First-principles data

According to r2SCAN with HSE06 band edges, a substitutional indium impurity at the cadmium site in Cu$_2$CdGeSe$_2$S$_2$ (No. 5) (defect formation energy minimized over growth conditions) has a ΔH$_f$ (E$_F$ = E$_{VBM}$ + E$_g$/2) of 0.35 eV.
At the HSE06 level, In vacancy in PrInO3 (Pnma) (remark: 4f levels left out) shows a trap level E$_t$ − E$_v$ (+/3-) of 1.20 eV and a trap depth E$_c$ − E$_t$ (+/3-) of 3.00 eV.
At the r2SCAN+rVV10 with HSE06 band edges level, Nb vacancy in Nb2S9 (P-1) (site 2i at 0.41 0.4 0.36, in the growth that favours it most) (remark: further charges may be stable; From another starting structure this defect rearranged the whole cell, so a lower form exists, its energies are upper limits, and its levels may be wrong) shows a ΔH$_f$ (E$_F$ = E$_{VBM}$ + E$_g$/2) of 1.17 eV.
At the HSE06 level, a selenium vacancy in BaGa$_2$Se$_4$ (No. 66) (crystallographic site 8l, atomic coordinates 0.24, 0.91, 0) shows a trap level E$_t$ − E$_v$ (2+/+) of 1.08 eV, a trap depth E$_c$ − E$_t$ (2+/+) of 1.73 eV, a trap level E$_t$ − E$_v$ (+/0) of 1.20 eV, a trap depth E$_c$ − E$_t$ (+/0) of 1.61 eV, a trap level E$_t$ − E$_v$ (0/-) of 2.80 eV and a trap depth E$_c$ − E$_t$ (0/-) of 0.01 eV.
At the r2SCAN level, the (011) surface of NaCuZr$_2$F$_{11}$ (No. 2) (terminated by a half layer of F over 2 F) shows an outward shift δz of outer F atoms with respect to mid-slab of -0.18 Å.
At the r2SCAN with HSE06 band edges level, an arsenic-on-cadmium antisite defect in chalcopyrite cadmium silicon diarsenide (defect formation energy minimized over growth conditions) shows a formation energy at the VBM for charge state +1 of 0.89 eV, a formation energy at the VBM for charge state 0 of 1.76 eV, a formation energy at the VBM for charge state -1 of 2.94 eV, a formation energy at the VBM for charge state -2 of 4.70 eV and a formation energy at the VBM for charge state -3 of 6.41 eV.
At the r2SCAN+rVV10 with HSE06 band edges level, cristobalite-like germanium(IV) selenide (No. 122) shows a p-type Fermi-level pinning energy relative to the valence band maximum of -0.23 eV.
At the r2SCAN level, the (310) surface of sillenite bismuth silicon oxide (terminated by Bi (out of Bi$_2$O$_3$) over a half layer of O, 3 O, a half layer of O, O, BiO$_3$ (out of Bi$_2$O$_3$) and Bi$_2$O, from the bulk band edges) shows an ionization potential (IP) of 5.29 eV.
According to r2SCAN with HSE06 band edges, N on S's site in 8H-ZnS (P63mc) (site 2b at 1/3 2/3 0.22, in the growth that favours it most) has a ΔH$_f$ (E$_F$ = E$_{VBM}$ + E$_g$/2) of 1.49 eV.
According to HSE06, the (111) surface of BaCaFeF$_7$ (No. 13) (terminated by F over 3 F, from the bulk band edges) has an ionization potential (IP) of 9.27 eV.
At the r2SCAN+rVV10 with HSE06 band edges level, a substitutional lithium impurity at the magnesium site in MgCd$_3$S$_4$ (No. 215) (defect formation energy minimized over growth conditions) shows a formation energy at the VBM for charge state +1 of 0.87 eV, a formation energy at the VBM for charge state 0 of 1.20 eV and a formation energy at the VBM for charge state -1 of 1.70 eV.
At the r2SCAN+U level, the (331) surface of InWO$_4$ (No. 65) (terminated by O over InWO$_2$) shows a surface energy per unit area of 1.19 J/m^2.